First-principles data

rhombohedral Ba₆Os₂N₆O in R3̄ by DFT (PBEsol) -> density of states within about 0.4 eV of the Fermi energy 0.600 states/eV per atom, spin polarization near E_F 7.06 %, largest atomic spin magnetic moment 0.045 μB